Formula  Symmetry  System  Theory  Result
KTaWO₆  Ima2  -  r2SCAN+rVV10  calculated energy gap 3.7 eV
AgZn₂GaTe₄  Pmn2₁  -  r2SCAN+rVV10  volume 29 A^3/atom
Be₆CH₄Cl₁₂  I4̄3m  element: Be, hole: whole  r2SCAN, with a whole hole  first inflection point of the Be K-edge with a full core hole 117.7 eV; Be K-edge first-peak energy with a full core hole 118.0 eV; full-core-hole (FCH) Be 1s photoabsorption cross section at the lowest-energy peak 28.18 Mb; photon energy of the most intense Be 1s NEXAFS resonance with a full core hole 118.0 eV
neodymium oxybromide  P4/nmm  -  r2SCAN+D4  ρ 6.35 g/cm^3; signed distance to the hull of all other phases (positive above) -144 meV atom⁻¹